Computed values

Calculations on Au1 Ca1 Ge2 [Cmcm] with DFT-r2SCAN yield a density of 7.414 g/cm³, a mean distance to the nearest neighbour of 2.706 Å, a lattice constant a of 4.425 Å, a lattice constant b of 18.97 Å, a lattice constant c of 4.080 Å and a mean distance from the Ca site to its 14 nearest neighbours of 3.357 Å. Calculations on Pd2BiSbAs2 [P21] with DFT-r2SCAN yield a density of 9.020 g/cm³, a mean distance to the nearest neighbour of 2.594 Å, a lattice constant a of 6.341 Å, a lattice constant b of 6.352 Å, a lattice constant c of 6.341 Å and a β of the conventional cell of 91.91 °.